Computed values

TiNbB2 (Pmn21)
functional: PBE
density of states within about 0.2 eV of the Fermi energy: 0.387 states/eV per atom

CoNiSi4 (P4/nmm, tetragonal), (100) facet, 5.6 Å film
functional: PBE
density of states within about 0.2 eV of the Fermi energy: 0.460 states/eV per atom

ordered NbAs0.5P0.5 (Imm2, orthorhombic), (100) facet, 5.1 Å film
functional: PBE
density of states within about 0.2 eV of the Fermi energy: 0.815 states/eV per atom

InPbTe2 (P4/mmm, tetragonal), (110) facet, 9.5 Å film
functional: PBEsol
remark: doubtful
density of states within about 0.2 eV of the Fermi energy: 0.338 states/eV per atom

Ca2Au2Pb (P4/mbm, tetragonal), (100) facet, 11.9 Å film
functional: PBEsol
remark: doubtful
density of states within about 0.2 eV of the Fermi energy: 0.496 states/eV per atom

TaN, (10-10) surface slab, about 8 Å thick, with Zr for the outermost Ta
functional: PBEsol
density of states within about 0.2 eV of the Fermi energy: 0.402 states/eV per atom

Li5Al4 (P-3m1, trigonal), (10-10) facet, 15.4 Å film
functional: PBEsol
density of states within about 0.2 eV of the Fermi energy: 0.272 states/eV per atom

Pt2Si (I4/mmm), (101) surface, 9.8 Å film
functional: LDA
density of states within about 0.2 eV of the Fermi energy: 0.288 states/eV per atom

ordered Zr0.5Ti0.5Si2 (C2/m, monoclinic), (001) facet, 14.4 Å film
functional: r2SCAN
density of states within about 0.2 eV of the Fermi energy: 0.240 states/eV per atom

FePd (R-3m, rhombohedral)
functional: PBE
density of states within about 0.2 eV of the Fermi energy: 0.910 states/eV per atom
Fermi-surface average of vF: 3.729 10⁵ m/s
electron spin polarization in an energy window around EF: -69.11 %
largest single-site spin moment (m_max): 2.918 Bohr magnetons
expt.: FePd (P4/mmm): ordered moment = 2.9 μB (for Fe, neutron diffraction)

FeCoB (Pbcm, orthorhombic), (010) facet, 5.0 Å film
functional: PBE
density of states within about 0.2 eV of the Fermi energy: 1.058 states/eV per atom
electron spin polarization in an energy window around EF: -57.93 %
largest single-site spin moment (m_max): 2.653 Bohr magnetons

ScCu3 (I4/mmm, tetragonal)
functional: PBE
density of states within about 0.2 eV of the Fermi energy: 0.474 states/eV per atom
Fermi-surface average of vF: 4.972 10⁵ m/s

Ti2InN3 (P-3m1, trigonal), (10-10) facet, 10.6 Å film
functional: PBEsol
density of states within about 0.2 eV of the Fermi energy: 0.296 states/eV per atom

NbMnGe4 (C2/m, monoclinic), (100) facet, 16.8 Å film
functional: PBE
density of states within about 0.2 eV of the Fermi energy: 0.491 states/eV per atom
electron spin polarization in an energy window around EF: 2.84 %
largest single-site spin moment (m_max): 2.225 Bohr magnetons

TaW6 (C2/m, monoclinic)
functional: PBEsol
density of states within about 0.2 eV of the Fermi energy: 0.393 states/eV per atom
shear modulus (VRH average): 146.8 GPa
modulus of elasticity (Hill average): 380.0 GPa
Hill-averaged Poisson ratio: 0.294
longitudinal wave velocity of the polycrystalline aggregate: 5.126 km/s
aggregate shear-wave velocity VS: 2.770 km/s

Hf2VS4Se2 (Cm, monoclinic), free-standing 2D crystal, 1 layer
functional: LDA
density of states within about 0.2 eV of the Fermi energy: 0.504 states/eV per atom
electron spin polarization in an energy window around EF: 86.06 %
largest single-site spin moment (m_max): 1.133 Bohr magnetons

NbWS2Se2 (Pm, monoclinic), free-standing 2D crystal, 2 layers
functional: r²SCAN+rVV10
density of states within about 0.2 eV of the Fermi energy: 0.382 states/eV per atom

FeB-type HfSi (Pnma, orthorhombic), (100) facet, 6.9 Å film
functional: PW91
density of states within about 0.2 eV of the Fermi energy: 0.488 states/eV per atom

Cs4PBr (R-3m, rhombohedral)
functional: PBEsol
remark: doubtful
density of states within about 0.2 eV of the Fermi energy: 0.157 states/eV per atom

MgZn2O3, (010) surface slab, about 15 Å thick ({110} on the underlying cubic axes), with Cu for the outermost Zn
functional: r2SCAN
density of states within about 0.2 eV of the Fermi energy: 0.094 states/eV per atom
electron spin polarization in an energy window around EF: -96.68 %
largest single-site spin moment (m_max): 0.576 Bohr magnetons

hexagonal VSi2
functional: LDA
density of states within about 0.2 eV of the Fermi energy: 0.591 states/eV per atom

TaWSi4 (Cmmm, orthorhombic), (010) facet, 8.0 Å film
functional: r²SCAN+SOC
density of states within about 0.2 eV of the Fermi energy: 0.338 states/eV per atom

antifluorite Be2B, (110) facet, 9.7 Å film
functional: r2SCAN
density of states within about 0.2 eV of the Fermi energy: 0.236 states/eV per atom

ScVGe2Si2 (Amm2, orthorhombic), (010) facet, 7.3 Å film
functional: PBEsol
density of states within about 0.2 eV of the Fermi energy: 0.787 states/eV per atom